NbNi9Al2 (space group P4/mmm) was studied in r2SCAN, where its reflectance (λ = 450 nm) equals 60 %, its reflectance (λ = 550 nm) equals 63 %, its reflectance (λ = 633 nm) equals 65 % and its reflectance (λ = 650 nm) equals 66 %.
ScAsO4·H2O (space group P-1) was studied in r2SCAN, where its energy spacing of the two uppermost valence bands equals 0.01 eV.
SnMnSr2Se5 (space group Cmc21) was studied in r2SCAN+rVV10, where its average Bader volume per Sr atom equals 19.5 Å³, its average Bader volume per Mn atom equals 14.5 Å³, its average Bader volume per Sn atom equals 17.7 Å³ and its average Bader volume per Se atom equals 33.6 Å³.
Within HSE06, Y6Sr7SeF30 (space group R-3) is found to have a calculated bandgap of 6.44 eV.
Ni3Co (space group I4/mmm) was studied in r2SCAN, where its average QTAIM charge of Co equals 0.20 e and its average QTAIM charge of Ni equals -0.07 e.
Within r2SCAN, V2Ru3Pt3 (space group Pmmm) is found to have an interband ε2 averaged over 800–2500 nm of 69.
NpZnBa2S5 (space group Cmc21) was studied in r2SCAN+rVV10, where its V/N equals 25.9 Å^3/atom.
RuMoV (space group P4/nmm) was studied in r2SCAN, where its V/N equals 14.2 Å^3/atom.